With ωB97M-V/SMD//B3LYP-D4 with no outer waters and a literature proton hydration energy, we obtain for H⁺ release from [Cu(C3H4N2)2(H2O)4]²⁺ yielding [Cu(C3H4N2)2(OH)(H2O)2]⁺ + H2O in water (ligand, in any protonation state: imidazole) (remark: this method missed its lab check; the method's mean absolute error on like measurements is 4.1 log units) an acid ionization constant (pK_a) at 25 °C of 5.2 and a Δ_rG° at 25 °C of 29.7 kJ/mol. Calculations on the dissociation of aqueous [Ni(C3H4N2)2(H2O)4]²⁺ into [Ni(C3H4N2)2(OH)(H2O)3]⁺ and H⁺ (ligand, in any protonation state: pyrazole) with PBE0-D3(BJ)/SMD//B3LYP-D4 with no outer waters and a literature proton hydration energy (remark: the same calculation in ωB97M-V/SMD missed its lab check; the method's mean absolute error on like measurements is 4.1 log units) yield an acid ionization constant (pK_a) at 25 °C of 10.5.